Calculated properties

r2SCAN + T-matrix and Boltzmann transport gives C-site Ga (Ga_C) in 3C-silicon carbide in F-43m (net charge: +2, unpaired electrons: 3, free-carrier scattering omitted) (remark: this method missed its lab check on dopants that give free carriers; the defect's scattering is probably a little low; leaves out scattering by the defect's spin or reorientation; may not be converged in the phonon mesh) a critical defect concentration for a 10% drop in κL at 300 K of 2.2e+18 cm⁻³ and a critical defect concentration for a 50% drop in κL at 300 K of 5.8e+19 cm⁻³.
LAK on r2SCAN geometries predicts that an In atom (bonded to 5 O; 3.33 Å from the defect) at interstitial H (charge -1; as a hydroxyl; nearest metals Ga at 2.4 Å, Zn at 2.8 Å, In at 2.9 Å, Ga at 3.0 Å and Ga at 3.2 Å) in low-density a-InGaZnO4 (ρ = 5.24 g/cm³) (remark: such values missed their lab check, which had only other elements; a learned potential made the glass; it may ionize in a larger cell; metals trap two of the electrons, and in HSE06 such forms are almost never as stable as charge +1; includes a lasting rearrangement of the glass) has a C_Q (e²qQ/h) of ¹¹⁵In of 206 MHz.